Calculated properties

* a-HfO2/a-InGaZn4O7 stack, Zn atom (bonded to 3 O at 1.95 to 2.00 Å; 2.2 Å from the defect's centre; 1.5 Å into the amorphous InGaZn4O7 from the interface) at an O vacancy with added 2 H (charge +4; 0.5 Å into the amorphous InGaZn4O7 from the interface) in a stack: HSE06 ΔSCF (remark: atoms' shifts narrowly missed their lab check; one small model of the interface; includes a wider rearrangement of the stack; an unsure alignment; atoms move off their sites; the passivant doesn't stay bonded at the defect; the defect has rebonded away from its first site) XPS binding-energy shift of Zn 2p from the same atom's defect-free value 0.84 eV
* surface reaction CH3CCH2_ads → CH2CCH2_ads + H_ads on tetragonal MoSi2(110) terminated by both Mo and Si atoms: rev-vdW-DF2 transition-state C–H bond length for the bond being broken 1.69 Å, absolute value of the transition-state imaginary frequency, frozen slab 693 cm-1, net Bader charge of the adsorbate at the transition state -1.64 e, ΔZPE‡ (forward) -0.10 eV
* gas-phase adduct of Ta(CH3)2(NH2)Cl2 with NH3 preceding protonolysis to Ta(CH3)(NH2)2Cl2 and CH4, multiplicity = 1: r2SCAN-D4//ωB97X-D3(BJ) (remark: not checked against measurements) H_rel (298 K, separated reactants as zero) -61.9 kJ mol⁻¹
* HCO adsorbed on Al-terminated NiAl(100): r2SCAN+rVV10//rev-vdW-DF2 (remark: the same calculation in rev-vdW-DF2 missed its lab check) formation energy E_f with respect to gaseous CH4, H2O and H2 -0.06 eV
* O-adsorbed Pd(111) (θ = 1.3 O/nm², initially adsorbate-free surface), removal of one surface atom as PdO(g), 0.79 nm² surface cell: rev-vdW-DF2//r2SCAN+rVV10 (remark: not checked against measurements; an upper bound; its electronic state is in doubt; r2SCAN+rVV10's magnetism here may be an artefact) E_rem, lowest value among the sites found, any ligands sourced from the surface 6.09 eV
* gas-phase protolysis NbH3Cp2 + CH3OH → NbH3(CH3O)Cp + CpH: r2SCAN-D4//ωB97X-D3(BJ) (remark: the same calculation in ωB97M-V missed its lab check on activation energies) activation enthalpy at 298 K relative to the separated reactants on the singlet surface 120.5 kJ mol⁻¹
* amorphous Ga-Zn oxide (Ga:Zn = 1:1), O atom (bonded to 1 Ga and 2 Zn; to 2 Ga and 1 Zn without the defect; 2.36 Å from the defect) at an O vacancy (charge +2; the missing O was bonded to 2 Ga and 1 Zn; nearest metals Ga at 1.6 Å, Ga at 2.0 Å, Zn at 2.0 Å, Zn at 3.0 Å and Zn at 3.4 Å): r²SCAN (remark: not checked against measurements; a learned potential made the glass; includes a lasting rearrangement of the glass; without the cell's charged background, about 0.2 eV higher per unit of positive charge; with the core hole its sign may differ) initial-state O 1s core-level binding energy shift relative to the O average in the defect-free film -0.40 eV, initial-state ΔBE(O 1s) vs. the same atom without the defect -0.04 eV
* Al7BN8 [Cm], Pt on Al's site, an ordered alloy, on the 4b site with 4 N neighbours at a mean 1.90 Å, in the growth that favours it most, with chemical potentials relative to the elements of -0.25 eV for Pt and -2.23 eV for Al: r2SCAN with HSE06 band edges (remark: the host itself is unstable; the chemical potentials are unsure; an unsure finite-size correction; not checked against measurements) formation energy at the VBM for charge state +3 1.40 eV, formation energy at the VBM for charge state -3 14.22 eV
* CuCl adsorbate on Al/Cu-terminated η2-CuAl(001) slab (axes b < c < a): rev-vdW-DF2 ZPE change on adsorption 0.03 eV, Bader net charge Q_ads -1.02 e, Δφ on adsorption at 1.23 nm² per adsorbate 0.30 eV, highest harmonic wavenumber of the adsorbate 288 cm-1
* reaction [CH3][N]1[Si]2[N]([CH3])[C]12[CH3]* → cyclo[C(CH3)(NCH3)N(CH3)Si]* on Ni/Si-terminated NiSi(010) (axes b < a < c): harmonic transition-state theory on RPBE//rev-vdW-DF2 (remark: further bonds break past the saddle) log10(k1/s⁻¹), forward step, T = 200 °C 1.4, log10(k1/s⁻¹), forward step, T = 300 °C 3.0, log10(k1/s⁻¹), forward step, T = 400 °C 4.1
* HfAl2O5 glass, reaction Hf-O + NH3 → Hf-NH2 + H-O of one molecule with one Hf-O bond, for one 2.12 Å bond chosen as representative, with 6 O around the Hf under attack and 2 Al plus 1 Hf around the leaving O, at 117° and 132° to the bond: r2SCAN on r2SCAN+rVV10 geometries (remark: barely checked against measurements; a learned potential made the glass; other bonds change too; probably about 0.2 eV too low, to judge by coupled cluster on molecules; the search is unsure in glasses with a metal; includes the molecule's move from another atom, where it may react more easily; the attacked bond doesn't fully break) ETS − E(lowest state of the molecule beside the bond) 2.07 eV
* WC (tungsten carbide) [P-6m2], substitutional lanthanum impurity at the tungsten site: PBEsol on r2SCAN geometries (remark: not checked against measurements; may not be converged with the cell's size) solution energy of La relative to bulk La and bulk W 6.83 eV
* amorphous Si2N2O surface with 1.7 NH2/nm², 3.4 OH/nm² and 3.4 NH/nm², etch step (*NH)2(*O)Si(OH) + HCl(g) → (*NH)2SiCl(OH) + *OH (HCl breaking the Si-O back bond), Si center, neighbors before reaction O (1.62 Å), O (1.66 Å), N (1.70 Å) and N (1.73 Å), scission of the 1.66 Å bond, 1.18 nm² cell: RPBE//r2SCAN+rVV10 (remark: not checked against measurements; a proton is already shared or passed in the adsorbed state; one patch of a glass that a learned potential made; one site of one small amorphous model; the surface is metastable, as it has a lower form) initial-state adsorption energy Ead (negative for binding) -0.35 eV
* amorphous 2:3:1 indium-gallium-zinc oxide, O atom (neighbours Ga at 1.96 Å (which has 4 O), In at 2.22 Å (5 O), In at 2.27 Å (5 O), In at 2.30 Å (6 O); 2.42 Å from the defect) at an O vacancy (charge +2; the missing O was bonded to 4 In; nearest metals In at 2.2 Å, In at 2.4 Å, In at 2.6 Å, Ga at 2.7 Å and In at 2.8 Å): HSE06 ΔSCF on r2SCAN geometries (remark: not checked against measurements; a learned potential made the glass; without the cell's charged background, about 0.2 eV higher per unit of positive charge) O 1s core-level binding energy shift relative to the O average in the defect-free film 0.68 eV
* gas-phase reaction of the rhodium amidinate complex Rh(Me-amd)(CO)2 with atomic hydrogen to form Rh(CH3NC(CH3)NCH2)(CO)2 and H2, Me-amd: N,N'-dimethylacetamidinate: ωB97X-D3(BJ) ΔrS(298 K, 1 bar) 9.6 J/(mol K)
* N absorbed interstitially just beneath the RhAl(110) surface with Al/Rh termination, N areal density 1.3 nm⁻², energetically preferred site in the top 2.15 Å of the solid: BEEF-vdW on rescaled rev-vdW-DF2 geometries (remark: the same calculation in rev-vdW-DF2 missed its lab check on pure metals) incorporation energy of N with μ_N = E(NH3) − 3/2 E(H2) (gas-phase molecules, negative when exothermic) 2.83 eV, energy difference ΔE with respect to N at the surface adsorption site 1.66 eV